According to r2SCAN+rVV10//rev-vdW-DF2, solid Ga2(NHtBu)2Cl4 (molecular crystal, sp. gr. P21/c, Z(primitive) = 2) (remark: the same calculation in rev-vdW-DF2 missed its lab check on differences between like compounds; melting and decomposition are ignored; a very soft mode may overstate the entropy and pressure) has a log10 of the 100 °C saturation vapor pressure in Pa of -0.3.
At the PBE0-D4//rev-vdW-DF2 level, solid Cu(C8H23Si3)(C11H20N2) (C8H23Si3 has SMILES CC[Si-]([Si](C)(C)C)[Si](C)(C)C, C11H20N2 has SMILES CC(C)(C)n1[c-][n+](C(C)(C)C)cc1) (molecular crystal, space group P-1, 2 formula units per primitive cell) (remark: the same calculation in rev-vdW-DF2 missed its lab check on differences between like compounds; melting and decomposition are ignored; this method overstates metal-organics' vapor pressures, on average over tenfold) shows a log10 of the 25 °C saturation vapor pressure in Pa of -3.2, a log10 of the 125 °C saturation vapor pressure in Pa of 2.5, a log10 of the 175 °C saturation vapor pressure in Pa of 4.3, a log10 of the 225 °C saturation vapor pressure in Pa of 5.8 and a sublimation point at 1 Torr of 390 K.
According to rev-vdW-DF2, Bi(O₂CCF₃)₃ in solid form (molecules joined by long bonds, space group P21/c, 4 formula units per primitive cell) (remark: this method missed its lab check on differences between like compounds; melting and decomposition are ignored; this method overstates metal-organics' vapor pressures, on average over tenfold; a very soft mode may overstate the entropy and pressure; this functional's sublimation energies depend on the pseudopotentials) has a log10 of the 25 °C saturation vapor pressure in Pa of -7.9, a log10 of the 175 °C saturation vapor pressure in Pa of 0.8, a log10 of the 225 °C saturation vapor pressure in Pa of 2.5, a log10 of the 275 °C saturation vapor pressure in Pa of 3.9 and a sublimation point at 1 Torr of 486 K.
According to r2SCAN-D4//rev-vdW-DF2, solid Al2(C5H10N)2H4 (C5H10N has SMILES C1CC[N-]CC1) (molecular crystal, sp. gr. P21/c, Z(primitive) = 2) (remark: the same calculation in rev-vdW-DF2 missed its lab check on differences between like compounds; melting and decomposition are ignored; this method overstates metal-organics' vapor pressures, on average over tenfold) has a log10 of the 25 °C saturation vapor pressure in Pa of 0.1.
According to r2SCAN+rVV10//rev-vdW-DF2, solid Mn(C6H5O)(CO)3 (C6H5O has SMILES [O-]C=C1C=CC=C1) (molecular crystal, space group P21/c, 4 formula units per primitive cell) (remark: the same calculation in rev-vdW-DF2 missed its lab check on differences between like compounds; melting and decomposition are ignored) has a log10 of the 25 °C saturation vapor pressure in Pa of -1.9, a log10 of the 75 °C saturation vapor pressure in Pa of 0.7, a log10 of the 125 °C saturation vapor pressure in Pa of 2.7 and a sublimation point at 1 Torr of 383 K.
According to PBE0-D4//rev-vdW-DF2, solid C3H6AsN (SMILES C[As](C)C#N) (molecular crystal, sp. gr. P-1, Z(primitive) = 2) (remark: the same calculation in rev-vdW-DF2 missed its lab check on differences between like compounds; melting and decomposition are ignored; the crystal's vibrations may need more k-points) has a log10 of the -25 °C saturation vapor pressure in Pa of 0.3, a log10 of the 25 °C saturation vapor pressure in Pa of 2.7, a log10 of the 75 °C saturation vapor pressure in Pa of 4.4 and a sublimation point at 1 Torr of 284 K.
According to r2SCAN-D4//rev-vdW-DF2, solid C10H24Cl2GeN6 (SMILES CN(C)C(=[N][Ge]([Cl])([Cl])[N]=C(N(C)C)N(C)C)N(C)C) (molecular crystal, sp. gr. P21/c, Z(primitive) = 4) (remark: the same calculation in rev-vdW-DF2 missed its lab check on differences between like compounds; melting and decomposition are ignored) has a log10 of the 25 °C saturation vapor pressure in Pa of -3.5, a log10 of the 125 °C saturation vapor pressure in Pa of 1.9, a log10 of the 175 °C saturation vapor pressure in Pa of 3.6, a log10 of the 225 °C saturation vapor pressure in Pa of 5.0 and a sublimation point at 1 Torr of 405 K.
At the r2SCAN-D4//rev-vdW-DF2 level, solid Os(C7H7O)(C5H5) (C7H7O has SMILES CC([O-])=C1C=CC=C1) (hypothetical P21/c molecular crystal with 4 formula units in the primitive cell, packing taken from the Ru analog) (remark: the same calculation in rev-vdW-DF2 missed its lab check on differences between like compounds; melting and decomposition are ignored; this method overstates metal-organics' vapor pressures, on average over tenfold) shows a log10 of the 25 °C saturation vapor pressure in Pa of -1.2, a log10 of the 75 °C saturation vapor pressure in Pa of 1.4, a log10 of the 125 °C saturation vapor pressure in Pa of 3.2, a log10 of the 175 °C saturation vapor pressure in Pa of 4.7 and a sublimation point at 1 Torr of 367 K.